Computed values

Nd3Si2O8Cl in C2/c was studied in r2SCAN, where its square root of the per-axis mean-square displacement (MSD) of Nd at 298 K equals 0.072 angstrom, its square root of the per-axis mean-square displacement (MSD) of Si at 298 K equals 0.066 angstrom, its square root of the per-axis mean-square displacement (MSD) of O at 298 K equals 0.086 angstrom and its square root of the per-axis mean-square displacement (MSD) of Cl at 298 K equals 0.160 angstrom. Within r2SCAN, WCo₃ in Pmmn, no. 59 is found to have a square root of the per-axis mean-square displacement (MSD) of W at 298 K of 0.056 angstrom and a square root of the per-axis mean-square displacement (MSD) of Co at 298 K of 0.061 angstrom.